Pnma Ca$_{3}$SiO(100) covered by Pm-3n Mo$_{3}$Si(110) by r2SCAN+rVV10 with HSE06 band edges (remark: this method failed a lab check: a barrier's change between two metals on one substrate) -> φ$_{Bn}$ 0.675 eV, φ$_{Bp}$ -0.122 eV
Fm-3m Pt(111)/Pm-3m TmIn$_{3}$(111) junction by r2SCAN+rVV10 -> interfacial work of separation 3.65 J/m2, minimum interfacial distance 2.56 Å, contact potential difference Φ(Pt) − Φ(TmIn$_{3}$) 1.73 eV
Fm-3m Rh(100) on I4/mmm Ba2SnO4(001) by r2SCAN+rVV10 with HSE06 band edges (remark: this method failed a lab check: a barrier's change between two metals on one substrate) -> φ$_{Bn}$ 1.79 eV, φ$_{Bp}$ 2.63 eV
Cmc2$_{1}$ Mg$_{2}$PN$_{3}$(100)/Fm-3m CaO(100) junction by r2SCAN+rVV10 -> interfacial work of separation 0.711 J/m2, minimum interfacial distance 2.09 Å, interface dipole potential step ΔV 0.585 eV
P4mm PbTiO$_{3}$(100)/P2$_{1}$/m In$_{6}$S$_{7}$(101) by r2SCAN+rVV10 with HSE06 band edges -> E$_{v}$(PbTiO$_{3}$) - E$_{v}$(In$_{6}$S$_{7}$) -1.59 eV, E$_{c}$(PbTiO$_{3}$) - E$_{c}$(In$_{6}$S$_{7}$) 0.562 eV
F-43m ZrCoBi(110)/Pn-3m Cu$_{2}$O(110) by r2SCAN+rVV10 with HSE06 band edges -> E$_{v}$(ZrCoBi) - E$_{v}$(Cu$_{2}$O) 1.08 eV, E$_{c}$(ZrCoBi) - E$_{c}$(Cu$_{2}$O) 0.422 eV
Fm-3m Pt(100)/C2/m Ni$_{3}$Sn$_{4}$(001) junction, fit 4 by r2SCAN+rVV10 -> interfacial work of separation 3.62 J/m2, minimum interfacial distance 2.44 Å, contact potential difference Φ(Pt) − Φ(Ni$_{3}$Sn$_{4}$) 1.44 eV
Fdd2 TiP$_{2}$S$_{6}$(110)/I4$_{1}$/a CaMoO$_{4}$(112) junction by r2SCAN+rVV10 -> interfacial work of separation 0.334 J/m2, minimum interfacial distance 1.86 Å, interface dipole potential step ΔV 0.365 eV
Fm-3m Ag(110)/P2$_{1}$/c Ca$_{3}$WO$_{6}$(010) junction, fit 3 by r2SCAN+rVV10 -> minimum interfacial distance 2.31 Å, interface dipole potential step ΔV 0.775 eV
Pnma LaRhO$_{3}$(100)/Fd-3m Si(110) junction by r2SCAN+rVV10 -> interfacial work of separation 3.39 J/m2, minimum interfacial distance 1.67 Å, interface dipole potential step ΔV -1.07 eV
Pm-3m KMgF$_{3}$(100)/P6$_{3}$/mmc WS$_{2}$(0001) by r2SCAN+rVV10 with HSE06 band edges -> E$_{v}$(KMgF$_{3}$) - E$_{v}$(WS$_{2}$) -3.89 eV, E$_{c}$(KMgF$_{3}$) - E$_{c}$(WS$_{2}$) 4.41 eV
Pm-3m YbHg(110) on P2/c MgWO4(110) by r2SCAN+rVV10 -> minimum interfacial distance 2.24 Å, interface dipole potential step ΔV -1.65 eV